Compound, Symmetry, Case, Method, Calculated largest energy gap near the Fermi level [eV], Calculated HOMO-LUMO energy gap ΔEHL [eV], Maximum local spin moment [μB]
Cs2PbCl2At2, I4/mmm, "neutral Pb vacancy, 35-atom cell", r²SCANh, 3.422, 0.278, 0.144